The etch step (*Ge)2(*GeH)Ge(CH3) + HCl(g) → (*Ge)2GeCl(CH3) + *GeH2 (HCl breaking the Ge-Ge dimer bond) on Ge(100)-(2×1), with one H on each dimer atom (1.28 nm² cell) was studied in r²SCAN+rVV10 (remark: this method missed its lab check on barriers), where its ΔE‡ relative to the adsorbed reactants equals 1.23 eV, its TS energy relative to isolated reactants equals 1.06 eV, its reverse barrier equals 1.50 eV and its overall energy barrier (largest rise from any state to a later one) equals 1.23 eV.
The reaction Zn(C2H5)2(g) → ZnC2H5* + C2H5* (dissociative adsorption; ZnC2H5 goes to the P atom and C2H5 to the In atom) at two top atoms that face each other across a trough (bare In and bare P) on clean InP(110) surface (1.47 nm² surface cell) was studied in HSE06-D3(BJ)//r²SCAN+rVV10 (remark: r2SCAN+rVV10 missed its lab check on barriers), where its barrier height ΔE‡ referenced to the adsorbed reactant state equals 0.24 eV, its TS energy relative to isolated reactants equals -1.03 eV, its reverse barrier equals 0.21 eV and its overall energy barrier (largest rise from any state to a subsequent one) equals 0.24 eV.
The reaction O-H* + O-GeH3* → (O)2GeH2* + H2 (later ligand exchange; following O-H* + Ge2H6 → O-GeH3* + GeH4; the grafted Ge is bonded to one O of the surface; GeH3 = germyl) on amorphous SiO$_2$ surface bearing 4.1 OH groups per nm² (surface cell area 1.45 nm²) was studied in rev-vdW-DF2//r²SCAN+rVV10 (remark: r2SCAN+rVV10 missed its lab check on barriers; may be largely strain; one patch of a glass that a learned potential made), where its forward reaction barrier, E$_a$,fwd equals 1.93 eV and its reverse activation energy from the adsorbed products equals 1.59 eV.
The etch step (*N)2(*NH)SiF + HF(g) → (*N)2SiF2···*NH2 (HF adding across the Si-N back bond (to *NH); biaxially strained by -4%) on β-phase Si$_3$N$_4$ (0001) surface functionalized with NH$_2$ at 6.0 groups/nm² and NH at 6.0 groups/nm² (1.38 nm² supercell) was studied in HSE06-D3(BJ)//r²SCAN+rVV10 with a ωB97M-V cluster correction (remark: r2SCAN+rVV10 missed its lab check on barriers; a lower path may exist), where its ΔE‡ relative to the adsorbed reactants equals 1.87 eV.
The etch step (*Si)2(*SiH)SiBr + Br2(g) → (*Si)2SiBr2 + *SiHBr (Br2 breaking the Si-Si dimer bond) on H-terminated Si(100)-(2×1) (one H per dimer atom) (1.18 nm² supercell) was studied in RPBE//r²SCAN+rVV10 (remark: r2SCAN+rVV10 missed its lab check on barriers; a lower path may exist; for an etchant aimed at that atom, though a free one may go elsewhere), where its ΔE‡ relative to the adsorbed reactants equals 0.61 eV, its TS energy relative to isolated reactants equals 0.70 eV and its overall energy barrier (largest rise from any state to a later one) equals 0.70 eV.
Within rev-vdW-DF2//r²SCAN+rVV10, the reaction H* + H* → H2(g) (recombinative desorption) at two top atoms that face each other across a trough (Ge-H and Ge-H) on H-passivated Si(110) (surface cell area 1.25 nm²) (remark: r2SCAN+rVV10 missed its lab check on barriers) is found to have a forward reaction barrier, E$_a$,fwd of 1.69 eV and a reverse activation energy from the adsorbed products of 0.12 eV.
Within ωB97M-V//r²SCAN+rVV10, the reaction O-H* + (O)2ZrCl2* → (O)3ZrCl* + HCl (later ligand exchange; following O-H* + ZrCl4 → O-ZrCl3* + HCl and then O-H* + O-ZrCl3* → (O)2ZrCl2* + HCl; the grafted Zr is bonded to two O and one OH of the surface) on (0001)-oriented α-Al$_2$O$_3$ with a hydroxylated surface, 15.3 bridge-bonded OH per nm² (surface cell area 1.37 nm²) (remark: r2SCAN+rVV10 missed its lab check on barriers; a higher saddle may lie on the way; other bonds change too; the products lie above the transition state; the saddle covers only part of the step) is found to have a forward reaction barrier, E$_a$,fwd of 1.25 eV and a maximum uphill energy along the full pathway through desorption, from any state to any later one of 1.59 eV.